DFT results

Crystal, Space group, Case, Theory, Volume [Å³/atom]
C₁₂H₁₂N₂S₂, P-1, at 3 gigapascals, HSE06+D3, 8.9